Computed values

With DFT-r2SCAN, we obtain for Au solute at the Σ5(210)[001] STGB in bcc Mo (substitutional at the most open Mo site, one solute per 0.89 nm²) (remark: this method missed its lab check) an energy change on moving the solute from a substitutional site in bulk Mo to the segregation site of -1.36 eV.